{"compound": "Cs3KAg4", "space_group": "Pm-3m", "method": "PBE", "magnetic moment per atom [Bohr magnetons per atom]": 0.0}
{"compound": "TaCoBa2O6", "space_group": "R3m, rhombohedral", "method": "r2SCAN+U", "magnetic moment per atom [Bohr magnetons per atom]": 0.0}
{"compound": "TaSCl", "space_group": "R3m", "method": "r2SCAN+rVV10", "magnetic moment per atom [Bohr magnetons per atom]": 0.0}
{"compound": "CuCe2Si3", "space_group": "P6/mmm, hexagonal", "method": "r2SCAN", "remark": "the magnetic order is undecided", "magnetic moment per atom [Bohr magnetons per atom]": 0.3}
{"compound": "Li2SnO3", "space_group": "C2/m", "method": "r2SCAN+rVV10", "magnetic moment per atom [Bohr magnetons per atom]": 0.0}
{"compound": "K2GeBr6", "space_group": "Fm-3m, cubic", "method": "HSE06+D3", "magnetic moment per atom [Bohr magnetons per atom]": 0.0}
{"compound": "VNiF8", "space_group": "Pc, monoclinic", "method": "r2SCAN+U", "remark": "the magnetic order is undecided", "magnetic moment per atom [Bohr magnetons per atom]": 0.1}
{"compound": "VAl3O6", "space_group": "R32, rhombohedral", "method": "PBE", "magnetic moment per atom [Bohr magnetons per atom]": 0.2}
{"compound": "GaBiSr2O6", "space_group": "I4/m, tetragonal", "method": "r2SCAN", "magnetic moment per atom [Bohr magnetons per atom]": 0.0}
{"compound": "AcYSeS2", "space_group": "Cmc2_1, orthorhombic", "method": "r2SCAN+rVV10", "magnetic moment per atom [Bohr magnetons per atom]": 0.0}
{"compound": "RuAlSr2O6", "space_group": "I4/mmm, tetragonal", "method": "r2SCAN", "magnetic moment per atom [Bohr magnetons per atom]": 0.0}
{"compound": "Mn4NBr5", "space_group": "C2/m, monoclinic", "method": "r2SCAN+U+rVV10", "magnetic moment per atom [Bohr magnetons per atom]": 0.0}
{"compound": "UNF", "space_group": "P4/nmm, tetragonal", "method": "r2SCAN", "magnetic moment per atom [Bohr magnetons per atom]": 0.0}
{"compound": "PdCaF4", "space_group": "I4/mcm, tetragonal", "method": "r2SCAN", "magnetic moment per atom [Bohr magnetons per atom]": 0.0}
{"compound": "NaFePO5H", "space_group": "P-1, triclinic", "method": "r2SCAN+U", "magnetic moment per atom [Bohr magnetons per atom]": 0.0}
{"compound": "SiC2F5", "space_group": "C2/m, monoclinic", "method": "r2SCAN+rVV10", "magnetic moment per atom [Bohr magnetons per atom]": 0.0}
{"compound": "cobalt metasilicate (CoSiO3)", "space_group": "P2_1, monoclinic", "method": "r2SCAN+U", "magnetic moment per atom [Bohr magnetons per atom]": 0.0}
{"compound": "FeVSb", "space_group": "P-3m1, trigonal", "method": "PBE", "magnetic moment per atom [Bohr magnetons per atom]": 0.1}
{"compound": "Ni2MnTa", "space_group": "I4/mmm, tetragonal", "method": "PBE", "magnetic moment per atom [Bohr magnetons per atom]": 0.6}
{"compound": "Au5Cs7O2", "space_group": "Immm, orthorhombic", "method": "r2SCAN+rVV10", "magnetic moment per atom [Bohr magnetons per atom]": 0.0}
{"compound": "diantimony trioxide (Sb2O3)", "space_group": "P2_1/c, monoclinic", "method": "r2SCAN", "magnetic moment per atom [Bohr magnetons per atom]": 0.0}
{"compound": "bismuth telluride bromide (BiTeBr)", "space_group": "Pnma, orthorhombic", "method": "r2SCAN+D4", "magnetic moment per atom [Bohr magnetons per atom]": 0.0}
{"compound": "niobium oxydichloride (NbOCl2)", "space_group": "P2/c, monoclinic", "method": "r2SCAN", "magnetic moment per atom [Bohr magnetons per atom]": 0.0}
{"compound": "MnBa3O5", "space_group": "I4/mcm, tetragonal", "method": "PBE", "magnetic moment per atom [Bohr magnetons per atom]": 0.0}